Calculated properties

Q: What does DFT (PBEsol) give for cubic Se (elemental selenium) (space group Pm-3m)?
A: The mass density is 6.064 g/cm3, the mean nearest-neighbour distance is 2.786 Å, the unit-cell parameter a is 2.786 Å and the average distance from the Se site to its 6 nearest neighbors is 2.786 Å.
When Se (phase not stated) is measured, the density is 4.79 g/cm³ (given as specific gravity).

Task: estimate the r2SCAN meta-GGA result for orthorhombic Cu2HgSnS2Se2 (space group Ama2).
Answer: mass density 6.048 g/cm3, mean nearest-neighbour distance 2.393 Å, unit-cell parameter a 7.912 Å, unit-cell parameter b 8.105 Å and length of lattice vector c 11.45 Å

Task: estimate the r2SCAN meta-GGA result for hexagonal YS (yttrium monosulphide) (space group P63/mmc) (started as NiAs type).
Answer: mass density 4.641 g/cm3, mean nearest-neighbour distance 2.794 Å, unit-cell parameter a 3.802 Å, length of lattice vector c 6.915 Å and d_min(Y–any atom) 2.794 Å
In the lab, YS (Fm-3m) shows a density of 4.83 g/cm³.

Q: What does r2SCAN meta-GGA give for rhombohedral MgV2ZrO6 (space group R3) (spins alternating (10-10) planes)?
A: The mass density is 4.840 g/cm3 and the mean nearest-neighbour distance is 1.986 Å.

Task: estimate the r2SCAN meta-GGA result for tetragonal PtInPb (space group P4/nmm).
Answer: mass density 12.02 g/cm3, mean nearest-neighbour distance 2.829 Å, unit-cell parameter a 4.661 Å, length of lattice vector c 6.577 Å and average distance from the Pb site to its 4 nearest neighbors 2.930 Å

Task: estimate the r2SCAN meta-GGA result for MgTi3Ir2NiIn2 (space group Amm2).
Answer: mass density 9.531 g/cm3, mean nearest-neighbour distance 2.594 Å, unit-cell parameter a 3.060 Å, unit-cell parameter b 12.98 Å, length of lattice vector c 7.376 Å and average distance from the Ti site to its 13 nearest neighbors 2.925 Å

Q: What does DFT (PBEsol) give for orthorhombic Fe8Rh3Mn2Ni3 (space group Amm2) (remark: doubtful)?
A: The mass density is 9.486 g/cm3, the mean nearest-neighbour distance is 2.486 Å, the unit-cell parameter a is 2.541 Å, the unit-cell parameter b is 5.034 Å, the length of lattice vector c is 28.50 Å and the average distance from the Mn site to its 12 nearest neighbors is 2.514 Å.

Q: What does DFT (PBEsol) give for tetragonal LiLa2AuO2S2 (space group P-4m2)?
A: The mass density is 6.910 g/cm3, the mean nearest-neighbour distance is 2.442 Å, the unit-cell parameter a is 4.012 Å, the length of lattice vector c is 8.625 Å and the average distance from the S site to its 4 nearest neighbors is 2.531 Å.

Task: estimate the rVV10 result for triclinic C20H10N4Se2 (space group P-1).
Answer: mass density 1.950 g/cm3, mean nearest-neighbour distance 1.219 Å, unit-cell parameter a 3.595 Å, unit-cell parameter b 7.915 Å, length of lattice vector c 14.36 Å and d_avg (Se site to first-shell neighbours) 1.852 Å

Task: estimate the DFT (PBEsol) result for triclinic SrCaCo4Al4N8 (space group P1).
Answer: mass density 4.992 g/cm3, mean nearest-neighbour distance 1.919 Å, unit-cell parameter a 5.800 Å, unit-cell parameter b 5.857 Å, length of lattice vector c 6.134 Å and average distance from the Co site to its 4 nearest neighbors 2.015 Å

Task: estimate the rev-vdW-DF2 result for trigonal MnP2Se2 (space group P-3m1).
Answer: mass density 4.644 g/cm3, mean nearest-neighbour distance 2.297 Å, unit-cell parameter a 3.102 Å, length of lattice vector c 11.79 Å and d_avg (P site to first-shell neighbours) 2.132 Å

Q: What does DFT (PBEsol) give for orthorhombic Ag3ZrSe4 (space group Amm2)?
A: The mass density is 5.781 g/cm3 and the mean nearest-neighbour distance is 2.520 Å.

Q: What does r2SCAN meta-GGA give for tetragonal Zr8Pt (space group I4/mmm)?
A: The mass density is 7.845 g/cm3, the mean nearest-neighbour distance is 2.990 Å, the unit-cell parameter a is 10.78 Å, the length of lattice vector c is 3.367 Å and the d_avg (Zr site to first-shell neighbours) is 3.196 Å.

Task: estimate the r2SCAN meta-GGA result for Sc2Pd6B (space group Fm-3m).
Answer: mass density 9.070 g/cm3, mean nearest-neighbour distance 2.268 Å, unit-cell parameter a 8.150 Å and d_avg (Pd site to first-shell neighbours) 2.092 Å

Task: estimate the r2SCAN+rVV10 result for Sn2As2Te5 (space group P-3m1) (P-3m1 order with 14% unlike pairs).
Answer: mass density 6.316 g/cm3, mean nearest-neighbour distance 2.921 Å, unit-cell parameter a 4.224 Å and length of lattice vector c 34.89 Å

Task: estimate the r2SCAN+rVV10 result for CS2 (space group Pa-3).
Answer: mass density 1.621 g/cm3, mean nearest-neighbour distance 1.552 Å, unit-cell parameter a 6.782 Å and d_avg (S site to first-shell neighbours) 1.552 Å
As measured, CS2 (phase not stated) has a density of 1.5539 g/cm³ (157.5 K).

Q: What does HSE06 hybrid DFT give for trigonal Cs3RbK2As2 (space group P3m1)?
A: The mass density is 3.351 g/cm3, the mean nearest-neighbour distance is 3.610 Å, the unit-cell parameter a is 5.961 Å, the length of lattice vector c is 11.47 Å and the average distance from the As site to its 11 nearest neighbors is 3.780 Å.

Task: estimate the r2SCAN meta-GGA result for La2VAlO6 (space group P4/mmm).
Answer: mass density 6.599 g/cm3, mean nearest-neighbour distance 2.052 Å, unit-cell parameter a 5.473 Å, length of lattice vector c 3.795 Å and average distance from the V site to its 6 nearest neighbors 1.958 Å

Q: What does HSE06 hybrid DFT give for orthorhombic BaCaSnAs2 (space group Cmc21)?
A: The mass density is 4.870 g/cm3, the mean nearest-neighbour distance is 2.889 Å, the unit-cell parameter a is 4.121 Å, the unit-cell parameter b is 17.89 Å, the length of lattice vector c is 8.248 Å and the average distance from the Sn site to its 4 nearest neighbors is 2.976 Å.

Task: estimate the r2SCAN meta-GGA result for SrAuPb2Ge (space group I4mm).
Answer: mass density 9.258 g/cm3, mean nearest-neighbour distance 2.896 Å, unit-cell parameter a 4.935 Å, length of lattice vector c 11.36 Å and average distance from the Pb site to its 8 nearest neighbors 3.217 Å

Q: What does HSE06 hybrid DFT give for triclinic Be2SnGePAs3 (space group P1)?
A: The mass density is 4.768 g/cm3, the mean nearest-neighbour distance is 2.271 Å, the unit-cell parameter a is 5.440 Å, the unit-cell parameter b is 5.443 Å, the length of lattice vector c is 6.682 Å and the average distance from the Ge site to its 4 nearest neighbors is 2.423 Å.

Q: What does r2SCAN meta-GGA give for trigonal BaZnCu2P2 (space group P-3m1)?
A: The mass density is 6.025 g/cm3, the mean nearest-neighbour distance is 2.568 Å, the unit-cell parameter a is 4.061 Å, the length of lattice vector c is 7.561 Å and the average distance from the Zn site to its 12 nearest neighbors is 2.708 Å.

Q: What does r2SCAN meta-GGA give for hexagonal SrAgAl (space group P-62m)?
A: The mass density is 4.947 g/cm3, the mean nearest-neighbour distance is 2.980 Å, the unit-cell parameter a is 7.611 Å, the length of lattice vector c is 4.466 Å and the average distance from the Al site to its 12 nearest neighbors is 3.229 Å.

Task: estimate the DFT (PBEsol) result for monoclinic Ce2MnIr2 (space group C2/m).
Answer: mass density 12.19 g/cm3, mean nearest-neighbour distance 2.678 Å, unit-cell parameter a 7.103 Å, unit-cell parameter b 8.061 Å, length of lattice vector c 7.093 Å and ∠(a, c) of the conventional cell 105.1 °

Q: What does r2SCAN+D3(BJ) give for orthorhombic ZrNAt (space group Pmmn)?
A: The mass density is 6.890 g/cm3, the mean nearest-neighbour distance is 2.451 Å, the unit-cell parameter a is 3.799 Å, the unit-cell parameter b is 4.110 Å, the length of lattice vector c is 9.732 Å and the average distance from the Zr site to its 4 nearest neighbors is 2.160 Å.

Task: estimate the r2SCAN meta-GGA result for monoclinic ordered Sn2.5Ge0.5C2 (space group Cm).
Answer: mass density 6.615 g/cm3, mean nearest-neighbour distance 2.195 Å, unit-cell parameter a 12.33 Å, unit-cell parameter b 3.616 Å, length of lattice vector c 9.261 Å and ∠(a, c) of the conventional cell 119.7 °

Q: What does r2SCAN meta-GGA give for monoclinic Li5RhO4 (space group C2/m)?
A: The mass density is 3.390 g/cm3, the mean nearest-neighbour distance is 1.945 Å, the unit-cell parameter a is 4.691 Å, the unit-cell parameter b is 9.264 Å, the length of lattice vector c is 4.680 Å and the ∠(a, c) of the conventional cell is 103.7 °.

Task: estimate the r2SCAN+D3(BJ) result for Hf3PtS8 (space group P-3m1).
Answer: mass density 6.412 g/cm3, mean nearest-neighbour distance 2.496 Å, unit-cell parameter a 3.597 Å, length of lattice vector c 22.81 Å and average distance from the S site to its 3 nearest neighbors 2.496 Å

Task: estimate the r2SCAN meta-GGA result for RhNi3Al4 (space group P4/mmm).
Answer: mass density 6.603 g/cm3, mean nearest-neighbour distance 2.489 Å, unit-cell parameter a 5.789 Å, length of lattice vector c 2.903 Å and average distance from the Rh site to its 8 nearest neighbors 2.551 Å

Q: What does r2SCAN+D3(BJ) give for In4Sn3PbTe4 (space group Pm)?
A: The mass density is 5.822 g/cm3, the mean nearest-neighbour distance is 2.824 Å, the unit-cell parameter a is 7.759 Å, the unit-cell parameter b is 4.482 Å, the length of lattice vector c is 12.83 Å and the ∠(a, c) of the conventional cell is 101.6 °.

Q: What does DFT (PBEsol) give for rhombohedral CsRb3Gd4Te8 (space group R-3m)?
A: The mass density is 5.695 g/cm3, the mean nearest-neighbour distance is 3.229 Å, the unit-cell parameter a is 8.987 Å, the length of lattice vector c is 25.50 Å and the average distance from the Te site to its 3 nearest neighbors is 3.099 Å.

Task: estimate the r2SCAN meta-GGA result for Mg4GaPb5 (space group P4/mmm).
Answer: mass density 7.808 g/cm3, mean nearest-neighbour distance 3.237 Å, unit-cell parameter a 3.491 Å, length of lattice vector c 20.99 Å and average distance from the Pb site to its 12 nearest neighbors 3.324 Å